Simulation summary

Calculations on Ca2CuO2Cl2 (I4/mmm) with r2SCAN linear response, mean field yield a mean-field Néel temperature by linear response of 462 K.
With r2SCAN linear response, mean field, we obtain for FeSr2O3F (P4/mmm, #123) a mean-field Néel temperature by linear response of 1273 K.
Calculations on RuK2SbO6 (R-3, #148) (transition: Néel) with r2SCAN linear response yield a mean-field Néel temperature by linear response of 1024 K, a Curie-Weiss temperature by linear response of -1013 K, a magnon bandwidth by linear response of 229 meV and a magnon speed by linear response of 82.6 km/s.
With r2SCAN linear response, we obtain for manganese(II) iodide (P4_2/nmc, #137) (transition: Néel) a mean-field Néel temperature by linear response of 238 K, a Curie-Weiss temperature by linear response of -241 K, a magnon bandwidth by linear response of 25 meV and a magnon speed by linear response of 11.2 km/s. Experiment gives MnI2 (phase not stated) a Curie-Weiss temperature of -4 K (35 to 200 K).
Calculations on NiCsF4 (P4/mmm, #123) (transition: Néel) with r2SCAN linear response, mean field yield a mean-field Néel temperature by linear response of 110 K.
With r2SCAN linear response, mean field, we obtain for MnCoSi (P4/nmm) (transition: Néel) a mean-field Néel temperature by linear response of 1020 K.
Calculations on KFeO2 (I-42d) with r2SCAN linear response, mean field yield a mean-field Néel temperature by linear response of 1512 K.
Calculations on Tc2SrBaO6 (Fm-3m, #225) (transition: Néel) with r2SCAN linear response yield a mean-field Néel temperature by linear response of 1218 K, a Curie-Weiss temperature by linear response of -1068 K, a magnon bandwidth by linear response of 259 meV and a magnon speed by linear response of 90.5 km/s.
With r2SCAN linear response, mean field, we obtain for RuCsF3 (P4/mmm, #123) a mean-field Néel temperature by linear response of 668 K.
Calculations on NiLiS2 (I-42d, #122) with r2SCAN linear response, mean field yield a mean-field Néel temperature by linear response of 727 K.
With r2SCAN linear response, mean field, we obtain for Tc2TiBa3O9 (P4/mmm, #123) a mean-field Néel temperature by linear response of 1145 K.
Calculations on Ni2MnSe3 (P63/mmc) with r2SCAN linear response, mean field yield a mean-field Néel temperature by linear response of 706 K.